DFT results

| Compound | System | Functional | Remark | Net p spin on the atom (in its PAW sphere) [electrons] |
|---|---|---|---|---|
| ferroelectric orthorhombic hafnia | Al atom occupying a Hf lattice site neighboring an O monovacancy, charge 0, spin 1/2, on the O site with 4 Hf at a mean 2.18 Å, about C1 symmetry, nucleus: O with 3 Hf at 2.04 to 2.15 Å, 5.09 Å from the atom with the most spin | DFT-HSE06 | the electron may be partly the host's own | 0.007 |
| corundum (aluminum oxide) | Zn atom occupying an Al lattice site neighboring a Zn atom occupying an Al lattice site, charge +1, spin 3/2, about C1 symmetry, nucleus: O with 2 Al at 1.87 to 1.95 Å and 2 Zn at 1.99 to 2.05 Å, with the most spin | DFT-HSE06 | the ground state is unsure | 0.384 |